Simulation summary

SnTiBa2O6 (Pmm2), -0.8% uniaxial strain parallel to [001] by PBE -> energy relative to the unstrained cell 0.449 meV/atom, uniaxial stress, positive in tension -1.170 GPa
Li2AgAl3O6 (C2/m), -2.4% biaxial strain in the (001) plane by PBE -> energy relative to the unstrained cell 8.611 meV/atom, mean in-plane stress, positive in tension -6.143 GPa
Al2CuRh (P4mm), ε_biax = -1% in the (001) plane by PET-MAD-S 1.6 (machine-learned potential) -> energy relative to the unstrained cell 1.756 meV/atom, mean in-plane stress, positive in tension -2.070 GPa
ordered Hf0.2Zr0.8N (I4/m), +3.6% biaxial strain in (100), no Poisson relaxation by MACE-MPA-0 (machine-learned potential) -> energy relative to the unstrained cell 51.99 meV/atom, mean in-plane stress, positive in tension 17.14 GPa
SrZn2Ge2 (I4/mmm), +2% biaxial strain in the (001) plane, other dimensions held by SevenNet-0 (machine-learned potential) -> energy relative to the unstrained cell 5.087 meV/atom, mean in-plane stress, positive in tension 1.839 GPa
BiLiCs2Br6 (Fm-3m), +1% uniaxial strain parallel to [111] by MACE-MPA-0 (machine-learned potential) -> energy relative to the unstrained cell 0.239 meV/atom, uniaxial stress, positive in tension 0.206 GPa
R8 Ge, ε_biax = +3% in the (0001) plane by Tersoff (force field) -> energy relative to the unstrained cell 49.57 meV/atom, mean in-plane stress, positive in tension 6.412 GPa
rhombohedral AlLaO3, +1.6% biaxial strain in (0001), no Poisson relaxation by PET-OMat-S (machine-learned potential) -> energy relative to the unstrained cell 7.747 meV/atom, mean in-plane stress, positive in tension 6.717 GPa
Y2SSe2 (P-6m2), +2% biaxial strain in (0001), no Poisson relaxation by PET-OMat-S (machine-learned potential) -> energy relative to the unstrained cell 11.27 meV/atom, mean in-plane stress, positive in tension 2.860 GPa
ordered Zr0.25Hf0.75O2 (Cmmm), sheared by +5.4% between the [001] and [100] axes by PBE -> energy relative to the unstrained cell 11.85 meV/atom, shear stress 5.478 GPa
HfGeO4 (Cmmm), +1.8% shear strain between [001] and [100] by MACE-MPA-0+D3(BJ) (machine-learned potential) -> energy relative to the unstrained cell 1.793 meV/atom, shear stress 2.896 GPa
WTiO5 (Pmc21), ε_biax = -1% in the (001) plane by PBE -> energy relative to the unstrained cell 0.961 meV/atom, mean in-plane stress, positive in tension -0.628 GPa
AlGaIn2O6 (P-6m2), +2.4% uniaxial strain parallel to [0001] by SevenNet-l3i5 (machine-learned potential) -> energy relative to the unstrained cell 4.086 meV/atom, uniaxial stress, positive in tension 4.747 GPa
ordered Ge1.5Si1.5N4 (Pm), +1.6% biaxial strain in (010), no Poisson relaxation by PBEsol -> energy relative to the unstrained cell 8.944 meV/atom, mean in-plane stress, positive in tension 7.870 GPa
fluorite CaF2, ε_biax = +2.4% in the (001) plane by PBEsol -> energy relative to the unstrained cell 8.363 meV/atom, mean in-plane stress, positive in tension 4.166 GPa
In2AlScO6 (R3), ε_biax = +1.2% in the (10-10) plane by r2SCAN -> energy relative to the unstrained cell 2.840 meV/atom, mean in-plane stress, positive in tension 3.655 GPa